crystal & symmetry & theory & optical dielectric constant (real part, 633 nm) & imaginary dielectric function ε$_2$(633 nm) \\
\hline
Nb4W3Rh & Pmmm & r²SCAN & -12 & 30 \\
MoPd$_3$ & I4/mmm, no. 139 & r²SCAN & 10 & 39 \\